{"formula": "Sc4Ga3Al", "sg": "Pmm2", "xc": "DFT (r2SCAN)", "states at the Fermi level per eV per atom of its element (Sc 3d)": 1.02, "states at the Fermi level per eV per atom of its element (Ga 4s)": 0.012, "states at the Fermi level per eV per atom of its element (Ga 4p)": 0.30, "states at the Fermi level per eV per atom of its element (Al 3p)": 0.33}